| crystal | symmetry | functional | remark | result |
|---|---|---|---|---|
| LaPdIn₂ | Cmcm | DFT (r2SCAN) | - | unscreened plasma energy ħω_pl 3.3 eV; rms Fermi velocity 0.34 ×10⁶ m/s; electronic density of states N(E_F) for both spin directions 0.85 per eV per atom; total e–ph coupling constant 0.74; transport electron-phonon coupling constant 0.75; phonon energy at which the cumulative transport electron-phonon coupling reaches half its total 9.0 meV |
| V5SiB2 | I4/mcm | DFT (r2SCAN) | - | unscreened plasma energy ħω_pl 3.1 eV; rms Fermi velocity 0.31 ×10⁶ m/s; ω_log 36 meV; λ-weighted rms phonon frequency √⟨ω²⟩ 41 meV; product λ⟨ω²⟩ of electron-phonon coupling strength and mean-square phonon energy 360 meV²; phonon energy at 50% of the integrated e-ph coupling strength λ 35 meV |
| LaZn₂Al₂ | I4/mmm | DFT (r2SCAN) | - | Drude plasma frequency in the a direction 5.2 eV; ω_p (E ∥ c) 3.9 eV |
| Sc2Ni2In | P4/mbm | DFT (r2SCAN) | - | unscreened plasma energy ħω_pl 3.4 eV; rms Fermi velocity 0.41 ×10⁶ m/s; electronic density of states N(E_F) for both spin directions 0.46 per eV per atom; total e–ph coupling constant 0.28; transport electron-phonon coupling constant 0.31; phonon energy at which the cumulative transport electron-phonon coupling reaches half its total 15 meV |
| MgZrBi | P4/nmm | DFT (r2SCAN) | - | unscreened plasma energy ħω_pl 2.9 eV; rms Fermi velocity 0.59 ×10⁶ m/s; ω_log 15 meV; λ-weighted rms phonon frequency √⟨ω²⟩ 18 meV; product λ⟨ω²⟩ of electron-phonon coupling strength and mean-square phonon energy 37 meV²; phonon energy at 50% of the integrated e-ph coupling strength λ 19 meV |
| Ca₂ZrIr₃ | P6₃/mmc | PBEsol+SOC | - | unscreened plasma energy ħω_pl 2.6 eV; rms Fermi velocity 0.24 ×10⁶ m/s; ω_log 9.0 meV; λ-weighted rms phonon frequency √⟨ω²⟩ 11 meV; product λ⟨ω²⟩ of electron-phonon coupling strength and mean-square phonon energy 160 meV²; phonon energy at 50% of the integrated e-ph coupling strength λ 7.8 meV |
| TiP-type HfAs | P6₃/mmc | PBEsol+SOC | - | unscreened plasma energy ħω_pl 2.5 eV; rms Fermi velocity 0.44 ×10⁶ m/s; ω_log 13 meV; λ-weighted rms phonon frequency √⟨ω²⟩ 17 meV; product λ⟨ω²⟩ of electron-phonon coupling strength and mean-square phonon energy 56 meV²; phonon energy at 50% of the integrated e-ph coupling strength λ 13 meV |
| Co3SnGe2 | P6/mmm | DFT (r2SCAN) | - | unscreened plasma energy ħω_pl 5.1 eV; rms Fermi velocity 0.66 ×10⁶ m/s; ω_log 18 meV; λ-weighted rms phonon frequency √⟨ω²⟩ 21 meV; product λ⟨ω²⟩ of electron-phonon coupling strength and mean-square phonon energy 110 meV²; phonon energy at 50% of the integrated e-ph coupling strength λ 17 meV |
| TmPdSn | P-62m | DFT (r2SCAN) | - | Drude plasma frequency in the a direction 2.5 eV; ω_p (E ∥ c) 4.5 eV |
| B2 ScIr | Pm-3m | DFT (r2SCAN) | - | unscreened plasma energy ħω_pl 3.5 eV; rms Fermi velocity 0.69 ×10⁶ m/s; electronic density of states N(E_F) for both spin directions 0.17 per eV per atom; total e–ph coupling constant 0.04; transport electron-phonon coupling constant 0.04; phonon energy at which the cumulative transport electron-phonon coupling reaches half its total 15 meV |
| Zr2Ga3 | Fdd2 | DFT (r2SCAN) | - | unscreened plasma energy ħω_pl 3.3 eV; rms Fermi velocity 0.41 ×10⁶ m/s; electronic density of states N(E_F) for both spin directions 0.44 per eV per atom; total e–ph coupling constant 0.36; transport electron-phonon coupling constant 0.37; phonon energy at which the cumulative transport electron-phonon coupling reaches half its total 18 meV |
| Ti₂InN MAX phase | - | DFT (r2SCAN) | - | unscreened plasma energy ħω_pl 3.4 eV; rms Fermi velocity 0.34 ×10⁶ m/s; ω_log 28 meV; λ-weighted rms phonon frequency √⟨ω²⟩ 35 meV; product λ⟨ω²⟩ of electron-phonon coupling strength and mean-square phonon energy 540 meV²; phonon energy at 50% of the integrated e-ph coupling strength λ 29 meV |
| HfGe | Fm-3m | DFT (r2SCAN) | - | unscreened plasma energy ħω_pl 3.3 eV; rms Fermi velocity 0.62 ×10⁶ m/s; electronic density of states N(E_F) for both spin directions 0.22 per eV per atom; total e–ph coupling constant 0.22; transport electron-phonon coupling constant 0.23; phonon energy at which the cumulative transport electron-phonon coupling reaches half its total 13 meV |
| YRu₃B₂ | P6/mmm | DFT (r2SCAN) | - | unscreened plasma energy ħω_pl 4.5 eV; rms Fermi velocity 0.42 ×10⁶ m/s; ω_log 15 meV; λ-weighted rms phonon frequency √⟨ω²⟩ 24 meV; product λ⟨ω²⟩ of electron-phonon coupling strength and mean-square phonon energy 400 meV²; phonon energy at 50% of the integrated e-ph coupling strength λ 16 meV |
| MoRu3 | P-6m2 | DFT (r2SCAN) | - | unscreened plasma energy ħω_pl 7.1 eV; rms Fermi velocity 0.53 ×10⁶ m/s; electronic density of states N(E_F) for both spin directions 0.96 per eV per atom; total e–ph coupling constant 0.82; transport electron-phonon coupling constant 0.81; phonon energy at which the cumulative transport electron-phonon coupling reaches half its total 20 meV |
| Ca2Pt2Ga | C2/c | PBEsol+SOC | - | unscreened plasma energy ħω_pl 2.1 eV; rms Fermi velocity 0.32 ×10⁶ m/s; ω_log 13 meV; λ-weighted rms phonon frequency √⟨ω²⟩ 16 meV; product λ⟨ω²⟩ of electron-phonon coupling strength and mean-square phonon energy 61 meV²; phonon energy at 50% of the integrated e-ph coupling strength λ 12 meV |
| TaMoN | P4/nmm | DFT (r2SCAN) | Its bands change steeply within kT of the Fermi level, as in a semimetal, so the values depend strongly on where the functional puts the bands' edges | unscreened plasma energy ħω_pl 5.5 eV; rms Fermi velocity 0.79 ×10⁶ m/s; electronic density of states N(E_F) for both spin directions 0.23 per eV per atom; total e–ph coupling constant 0.41; transport electron-phonon coupling constant 0.60; phonon energy at which the cumulative transport electron-phonon coupling reaches half its total 18 meV |
| zirconium silicon telluride | P4/nmm | DFT (r2SCAN) | - | unscreened plasma energy ħω_pl 3.5 eV; rms Fermi velocity 0.70 ×10⁶ m/s; ω_log 22 meV; λ-weighted rms phonon frequency √⟨ω²⟩ 28 meV; product λ⟨ω²⟩ of electron-phonon coupling strength and mean-square phonon energy 160 meV²; phonon energy at 50% of the integrated e-ph coupling strength λ 27 meV |
| YNiGe | Pnma | DFT (r2SCAN) | - | Drude plasma frequency in the a direction 3.2 eV; ħω_p,b 4.3 eV; ω_p (E ∥ c) 3.3 eV |
| Y3IrPt2Sn3 | P-62m | PBEsol+SOC | - | Drude plasma frequency in the a direction 2.6 eV; ω_p (E ∥ c) 4.3 eV |
| Zr2Pd2CuAgIn2 | P-4m2 | DFT (r2SCAN) | - | unscreened plasma energy ħω_pl 3.7 eV; rms Fermi velocity 0.50 ×10⁶ m/s; electronic density of states N(E_F) for both spin directions 0.36 per eV per atom; total e–ph coupling constant 0.36; transport electron-phonon coupling constant 0.39; phonon energy at which the cumulative transport electron-phonon coupling reaches half its total 9.0 meV |
| 3R-calcium digermanide | - | DFT (r2SCAN) | - | unscreened plasma energy ħω_pl 1.9 eV; rms Fermi velocity 0.44 ×10⁶ m/s; electronic density of states N(E_F) for both spin directions 0.16 per eV per atom; total e–ph coupling constant 0.12; transport electron-phonon coupling constant 0.19; phonon energy at which the cumulative transport electron-phonon coupling reaches half its total 14 meV |
| Nd₂Zn₅Sn | Cmcm | DFT (r2SCAN) | - | Drude plasma frequency in the a direction 3.9 eV; ħω_p,b 2.0 eV; ω_p (E ∥ c) 2.8 eV |
| PdAuBi₂ | P-3m1 | PBEsol+SOC | - | Drude plasma frequency in the a direction 5.8 eV; ω_p (E ∥ c) 4.5 eV |